Computed values

* BeCd3S2Te2 (R3m), neutral interstitial H atom, 32 atoms per supercell, pure elements as reference: r2SCAN+D3(BJ) (remark: doubtful: it includes the strain energy of another functional's geometry) ΔEf 2.0 eV
* Hf4MoPd (P4/mmm): r2SCAN+SOC (remark: doubtful: it includes the strain energy of another functional's geometry) formation energy from the elements -0.2 eV per atom
* HfPtZn (Cmcm): GGA-PBEsol (remark: without LO-TO splitting) highest-frequency Γ mode without LO–TO splitting 226 cm-1
* LaZrGe (I4/mmm), neutral Zr vacancy, 30-atom cell, from the pure elements: r²SCAN ΔEf 1.3 eV
* Ti3MoCu2 (P4/mmm): vdW-DF3-opt1 (remark: doubtful: it includes the strain energy of another functional's geometry) formation energy from the elements -0.1 eV per atom
* Cs2BiF6 (P-3m1), (10-10) face, film 22.4 angstroms in thickness: HSE calculated bandgap 0.0 eV
* Co4Pt5Ni (P4/mmm): EAM (force field) (remark: without LO-TO splitting) highest-frequency Γ mode without LO–TO splitting 245 cm-1
* Nb4Ru (P-1): r²SCAN a 2.913 Å, lattice parameter b 4.497 Å, c-axis lattice parameter 6.930 Å
* KYbS2, (11-20) film, t ≈ 8 Å, outermost K atoms replaced with Cs: BEEF-vdW (remark: 4f levels left out) electron affinity (EA) 2.1 eV
* MgPd2Sb (Fm-3m), (110) face, film 11.4 angstroms in thickness: GGA-PBEsol work function φ 4.3 eV
* In2AlSb3 (Imm2): HSE a 4.538 Å, lattice parameter b 13.60 Å, c-axis lattice parameter 6.415 Å, mass density 5.216 g/cm³, average nearest-neighbor distance 2.725 Å, shortest interatomic distance 2.669 Å
* K2BaPtO4 (I-4m2), substitutional Bi on the Pt site, 1 out of 4: LAK (remark: doubtful: it includes the strain energy of another functional's geometry) ΔE_sub 0.4 eV